First-principles data

4H-SiC in P6₃mc, no. 186, Si self-interstitial (Siᵢ), 4H polytype, charge +3, spin 1/2, about C3v symmetry, nucleus: C with 4 Si at 1.87 to 1.90 Å, 4.7 Å from the atom with the most spin, mean of 3 alike by hybrid DFT (HSE06) (remark: this charge is never the stable one) -> principal ¹³C hyperfine coupling constant of smallest magnitude 5.35 MHz, principal ¹³C hyperfine coupling constant of intermediate magnitude 5.39 MHz, ¹³C hyperfine tensor eigenvalue with the largest absolute value 7.70 MHz, part of the ¹³C hyperfine constant a_iso due to core-electron spin polarization -0.63 MHz